Task: estimate the DFT-HSE06 result for Ca2TiWO6 in P21/c, #14.
Answer: electronic contribution to the dielectric constant 8.03, n 2.83, linear birefringence 0.164, sub-gap reflectivity R 0.229 and high-frequency polarizability α_∞ 19.4 Å³ per formula unit

Task: estimate the r2SCAN+U result for NiSnTeO6 in P-31c, #163.
Answer: single-axis rms displacement u_rms (Ni, 0 K) 0.037 angstrom, single-axis rms displacement u_rms (Sn, 0 K) 0.029 angstrom, single-axis rms displacement u_rms (Te, 0 K) 0.027 angstrom and single-axis rms displacement u_rms (O, 0 K) 0.052 angstrom